Simulation summary

Crystal  Space group  System  Method  Remark  Formation energy [eV/atom]
InZn2La  Pmma  -  SevenNet-l3i5 (machine-learned potential)  -  -0.42
NiRuCaSi2  I-4m2  -  BLYP  doubtful: it includes the strain energy of another functional's geometry  -0.62
Ag6SrBa2  P6/mmm  -  GGA-PBEsol  -  -0.24
Al2NbTaF10  C2/m  -  r²SCAN  -  -2.81
YPt2Ge2  P4/nmm  -  GGA-PBEsol  -  -0.91
Hg4CdSSe4  Imm2  -  PET-OMat-S (machine-learned potential)  -  -0.26
Zr4SO3H4Br4  R3m  -  r2SCAN+D3(BJ)  -  -1.84
Ru6Nb2B  Fm-3m  -  PET-OMat-S (machine-learned potential)  -  -0.26
Pt2CoHf  I4/mmm  -  r²SCAN  doubtful: it includes the strain energy of another functional's geometry  -0.87
LuAu4  I4/m  -  r2SCAN+SOC  doubtful: it includes the strain energy of another functional's geometry  -0.63
SnPd  P63/mmc  -  PET-MAD-S 1.6 (machine-learned potential)  -  -0.49
SnTiHfS6  R3  nanosheet, 1 layer  rVV10  -  -1.06